First-principles data

[ωB97X-D3(BJ)] gaseous Hf(OMe)4(NMe3)⁺, doublet, in loosely held pieces, cation of: tetramethoxo(trimethylamine)hafnium: Hirshfeld charge of the hafnium atom = 0.87 e, Hirshfeld spin population ρ_spin(Hf) = 0.01